Simulation summary

Sc4RhIn in P4/mmm | MACE-MPA-0 (machine-learned potential) | volume 21.7 Å³ per atom